Within optPBE-vdW, the (100) surface of Mg2Cd3Se2Te3 [I-4m2] (4.5 Å film) is found to have an electron affinity of 4.0 eV.

Within optB88-vdW, Zn_Ir in rutile IrO2 (site fraction 1/8) is found to have a density of states within about 0.4 eV of the Fermi level of 0.475 states/eV per atom.